DFT results

clean a-InGaZnO4 slab, C atom (bonded to 3 H and Si; one of 3 alike) of intact adsorbed SiMe3Cl, 0.86 nm⁻² coverage / r2SCAN+rVV10 (remark: one small patch, and a learned potential made the glass; at best metastable, as a reacted form is lower) / carbon–hydrogen bond length 1.09 Å / carbon–silicon bond length 1.85 Å / z − z(top heavy atom of the adsorbate-free surface) 1.3 Å
W_4 cluster on a 1T-HfS2 monolayer, not reacted with the substrate / r2SCAN+rVV10 (remark: this method missed its lab check; rests on an intact structure that is metastable against reacting with the surface; the flat form isn't level) / energy of the heaped or upright form less the flat-lying form -0.22 eV